First-principles data

Task: estimate the r2SCAN+rVV10 result for the etch step (*N)2SiF2 + CF4(g) → (*N)SiF3 + *N(CF3) (CF4 breaking the Si-N back bond; once the site has reacted with 1 HF; the site also has a dative bond to *NH2) on β-Si3N4(0001) with 6.0 F and 6.0 NH per nm² (1.50 nm² cell).
Answer: length of the new Si-F bond in the product 1.64 Å and length of the new N-C bond in the product 1.42 Å

Task: estimate the r2SCAN+rVV10 result for the etch step (*Si)2(*SiH)Si• + HF(g) → (*Si)2(*SiH)SiF + H(g) (the dangling bond taking F from HF) on H/Si(100)-(2×1) with H-Si-Si-H dimers (simulation cell of 1.18 nm²).
Answer: length of the new Si-F bond in the product 1.62 Å